Calculated properties

Compound, Symmetry, Case, Functional, Remark, Result
amorphous Ga-Zn-O with Ga:Zn = 1:5, -, "Zn atom (with a share of the trapped electrons; neighbours O at 1.95, 1.97 and 2.06 Å; nearest metal Zn at 2.52 Å; 4.14 Å from the defect) at interstitial H (charge -1; as a hydroxyl; nearest metals Zn at 2.3 Å, Zn at 2.4 Å, Zn at 2.6 Å, Ga at 2.6 Å and Zn at 2.6 Å)", HSE06 on r2SCAN geometries, "such values missed their lab check; a learned potential made the glass; metals trap two of the electrons, and in HSE06 such forms are almost never as stable as charge +1; includes a lasting rearrangement of the glass", nuclear quadrupole coupling constant C_Q of ⁶⁷Zn 16.3 MHz; quadrupolar asymmetry 0.77
CH2CH2I* + O* → CH2ICH* + OH* on W(110), -, -, optB88-vdW//rev-vdW-DF2, "the same calculation in rev-vdW-DF2 missed its lab check; the path's real top is probably higher; only an estimate, as no saddle converged; the top lies below the separated reactants or products", activation energy Ea (reference: reactants adsorbed separately) 0.66 eV
BP, F-43m, "P-site Ga at the 30° B-core Shockley partial, Burgers vector 1/6⟨112⟩, line along ⟨110⟩, glide plane (111), core structure: glide set, with its core atoms paired along the line, one defect per 12.8 Å of line", HSE06 on r2SCAN geometries, not checked against measurements, "most stable charge state at the dislocation core with the Fermi level at mid-gap 0.00 e; most stable charge state in the bulk with the Fermi level at mid-gap -1 e; ε(+1/0) − E_VBM,bulk at the core 0.24 eV; ε(0/-1) − E_VBM,bulk at the core 1.35 eV; ε(+1/0) − E_VBM in the bulk 0.13 eV; ε(0/-1) − E_VBM in the bulk 0.63 eV"
reaction SiH2Cl2* → SiHCl2* + H* on Si-terminated IrSi(011) (axes b < a < c) precovered with 2.5 CH2CHCH2 per nm², -, 1.57 nm² cell, rev-vdW-DF2, -, Si-H bond length in the transition state (breaking bond) 1.69 Å; modulus of the imaginary harmonic frequency of the transition structure on a rigid slab 197 1/cm; transition-state net Bader charge of the adsorbate -0.12 e; zero-point vibrational energy correction to the forward reaction barrier -0.10 eV
"antipolar orthorhombic (Pbca) Hf0.5Zr0.5O2 doped with 6.25 cat.% Pr, charge-compensated by oxygen vacancies on 1.56% of the O sites", -, "stress-free, one quasi-random Hf15Zr15Pr2O63 cell", r2SCAN meta-GGA, not checked against measurements, relative energy (polar Pca2_1 phase = 0) -7.0 meV per formula unit
amorphous InGaZnO_x (In/Ga/Zn molar ratio 10/1/1), -, "O atom (bonded to 4 In; 3.27 Å from the defect) at interstitial H (charge -1; as a hydroxyl; nearest metals Ga at 2.7 Å, Zn at 2.7 Å, In at 2.8 Å, In at 3.0 Å and In at 3.2 Å)", r2SCAN meta-GGA, "not checked against measurements; a learned potential made the glass; it may ionize in a larger cell; metals trap two of the electrons, and in HSE06 such forms are almost never as stable as charge +1; includes a lasting rearrangement of the glass; without the cell's charged background, about 0.2 eV higher per unit of positive charge; with the core hole its sign may differ", "initial-state O 1s binding energy relative to the average for oxygen in the defect-free film 0.35 eV; O 1s BE shift (initial state only, same atom, defective minus pristine) 0.40 eV"
amorphous In-Ga-O with In:Ga = 2:1, -, "In atom (bonded to 6 O; 3.30 Å from the defect) at interstitial H (charge -1; as a hydroxyl; nearest metals Ga at 2.5 Å, In at 2.5 Å, In at 2.9 Å, In at 2.9 Å and Ga at 2.9 Å)", r2SCAN meta-GGA, "such values missed their lab check, which had only other elements; a learned potential made the glass; metals trap two of the electrons, and in HSE06 such forms are almost never as stable as charge +1; includes a lasting rearrangement of the glass", QCC C_Q for In-115 -329 MHz; quadrupolar asymmetry 0.80
MgZnO2, Pmc21, "H on O's site, an ordered alloy, on the 2a site with 2 Mg + 2 Zn neighbours at a mean 1.98 Å", HSE06 hybrid DFT, this method missed its lab check, highest stable defect charge state 1 e; lowest stable net charge 0.00 e
AlN, P63mc, "ordered substitutional alloy with B occupying 1/2 of the Al sites, wurtzite structure, neutral AlBN2 cell of symmetry Cm, B fills whole (0001) planes, in shear on (10-10) along [-12-10], other stresses relaxed", RPBE, "the cell distorts with no load, and only one orientation of that was followed; B has broken a bond, so the cell is no longer wurtzite", τ_true at shear strain γ = 15% 6.73 GPa; τ_true at shear strain γ = 17.5% 6.53 GPa
reaction H3PO4 + Si(OH)3(OGeF3) → P(O)(OH)2(OGeF3) + Si(OH)4 in aqueous solution, -, "undissociated molecules at 1 mol/L in pure water, no explicit solvent", r2SCAN-D4/SMD//B3LYP-D4, checked against only a few measurements, ΔG at 25 °C 16.6 kJ/mol
"α-Al2O3(1-102) (hydroxylated, terminal OH: 4.1 nm⁻², bridging OH: 4.1 nm⁻²)", -, "band of the bend of OH bonded to three Al (the highest in wavenumber of 4 such; 2 modes per cell) at the reacting site after the step O-H* + SiMe3(NMe2) → O-SiMe3* + HNMe2, 1.2 nm² cell", rev-vdW-DF2, such values missed their lab check in r2SCAN+rVV10; the product may have lower forms, harmonic freq. (intensity-weighted avg.) 1226 1/cm
dissociation of adsorbed SiH3Cl into SiH3* and Cl* on the Ni/Si-terminated (111) surface of NiSi at an EtCp precoverage of 1.9 nm⁻², -, 1.54 nm² cell, harmonic transition-state theory on r2SCAN+rVV10//rev-vdW-DF2, the same calculation in rev-vdW-DF2 missed its lab check on clean surfaces' barriers; an adsorbed state may be short-lived, "200 °C forward rate constant, log10(k/s⁻¹) 9.9; 300 °C forward rate constant, log10(k/s⁻¹) 10.3; 400 °C forward rate constant, log10(k/s⁻¹) 10.5"
amorphous Ga2O3, -, "Ga atom (bonded to 5 O at 1.87 to 2.03 Å) (the lower in coupling of 2 such), defect-free, quenched sample 7", LAK on r2SCAN geometries, such values missed their lab check; a learned potential made the glass, ⁷¹Ga quadrupolar coupling constant C_Q -15.1 MHz
P-4m2 phase of InAlP2 in which silicon substitutes for 12.5% of the aluminum atoms (1.4×10²¹ dopants per cm³), -, "ordered alloy, periodic array of neutral dopants, at the undoped r2SCAN lattice, no spin-orbit coupling", r2SCAN meta-GGA, not checked against measurements, no. of mobile electrons per dopant atom 1
W_Sc substitutional defect at the Σ3 (112)[1-10] symmetric tilt GB in Al3Sc (L1_2), -, one solute atom per 1.64 nm², r2SCAN meta-GGA, not checked against measurements; the host has moments that may be an artifact; the cut leaves faces that lie above the crystal's plain ones, "solute-induced change in the work of separation per solute atom in the Rice-Wang model, solute staying where cleavage leaves it (negative = embrittling) 0.96 eV; change in work of separation per unit area (solute left in its as-cleaved position) 0.09 J/m^2; surface segregation energy from a substitutional site in bulk Al3Sc, solute left at its as-cleaved site (negative if bound) -0.28 eV"
H interstitial in an amorphous In-Ga mixed oxide (In:Ga = 1:1 by moles of metal), -, 180-atom sample no. 3, DD-PBE0 + transition-state theory with r2SCAN prefactors, "a learned potential made the glass; the activation energy is too high, to judge by measurements", log10 of the Arrhenius prefactor of the diffusivity in cm²/s for charge +1 between 100 and 400 °C -0.7
β-Si3N4(0001) termination carrying 6.0 NH2 + 6.0 NH per nm², -, "surface N atom (bonded to Si, and to Ta of the adsorbate; accepting an H bond from N; level with the adsorbate-free surface's top heavy atom) beside the adsorbed product of the step N-H* + TaCl5 → N-TaCl4* + HCl, coverage 0.67 per nm²", r2SCAN ΔSCF on r2SCAN+rVV10 geometries, "its lab check passed, but had no case like this; the product may have lower forms", "N 1s core-level binding energy (CLBE, from the surface's pre-adsorption vacuum level, aligned to one measured peak) 400.41 eV; N 1s relative binding energy (substrate line set to zero) -0.01 eV; N 1s XPS shift due to initial-state effects, measured from the substrate's own peak 0.38 eV; ΔBE_final(N 1s) vs. substrate peak -0.39 eV"
F atom at the Cu/Ta2N coincidence interface with Cu(111) parallel to Ta-terminated trigonal Ta2N(0001), -, "one solute atom per 0.72 nm², matched at 13:9 surface cells, rotated by 13.9°, Ta2N strained by -1.2% and -1.2%", r2SCAN meta-GGA, "not checked against measurements; an idealized interface, with no sites tried inside the Ta2N", "lowest segregation energy, referenced to a substitutional site in bulk Cu (negative values favour segregation) -1.18 eV"
"free-standing (101)-oriented anatase TiO2 film (I41/amd, 6 cation layers thick)", -, "2×1 cell, bare, doped with 2 Lu for Ti and 1 O vacancy per 39 Å² cell, dopants in the outermost cation layer", LDA on r2SCAN+rVV10 geometries, not checked against measurements, solution energy (taking up bixbyite Lu2O3 and giving off rutile TiO2) 0.979 eV per Lu; change in E_vac(dopant side) − E_vac(far side) due to doping -1.01 eV
4H-SiC, -, "complex of silicon-site beryllium and carbon-site chlorine (Be_Si–Cl_C), 4H polytype, charge 0, spin 1/2, on the hexagonal site of C and the quasi-cubic site of Si, about C1 symmetry, nucleus: Cl with 3 Si at 2.21 to 2.50 Å and 1 Be at 2.23 Å, part of the defect, 2.5 Å from the atom with the most spin", DD-PBE0 on HSE06 geometries, the isotropic part lacks core polarization, ³⁵Cl isotropic hyperfine coupling constant 52.1 MHz; b(³⁵Cl) (with A∥ = a + 2b) 2.12 MHz
gas-phase TS for protolytic formation of TaH2(CH3)Cl2 from TaH(CH3)2Cl2 and H2 with release of CH4, -, singlet path, ωB97X-D3(BJ), -, imaginary frequency ν‡ (absolute value) 855 1/cm; r(Ta–H) for the extra bond linking the two reactants 1.88 Å; Ta–H Mayer BO (additional inter-reactant bond) 0.30; net charge of the first reactant fragment from Hirshfeld population analysis -0.04 e
substitutional N on an O site with added H near the amorphous Al2O3/amorphous InGaZn4O7 interface, -, 0.3 Å into the amorphous Al2O3 from interface 1, TASK, one site in one model; one charge is only metastable; the glass itself may hold the carrier; the same calculation in HSE06 missed its lab check, +2/+1 trap level above the valence band edge of amorphous InGaZn4O7 -0.20 eV
MgO, Fm-3m, "Hg on Mg's site, net spin 0 μB at charge 0 and 1 μB at charge -1", HSE06 + one-dimensional multiphonon theory, "near or past the s-wave limit, so it only shows fast capture; such values missed their lab check badly, and real capture can be far faster", "electron capture cross section by direct multiphonon emission at 300 K for the defect in charge state 0 1.6e-13 cm²; electron capture cross section by direct multiphonon emission at 150 K for the defect in charge state 0 2.4e-13 cm²; electron capture cross section by direct multiphonon emission at 450 K for the defect in charge state 0 1.3e-13 cm²; direct multiphonon electron capture coefficient at 300 K for the defect in charge state 0 3.2e-06 cm³/s; apparent activation energy for thermally activated electron capture, from σn(T) near 300 K, capture at charge 0 -0.02 eV"
gas-phase ligand-exchange reaction RuCl2(CO)3 + Al(CH3)3 → Ru(CH3)Cl(CO)3 + Al(CH3)2Cl, -, -, ωB97X-D3(BJ), -, ΔS_rxn at 298 K and 1 bar 5.0 J/(mol K); ΔZPVE from reactants to products 5.3 kJ/mol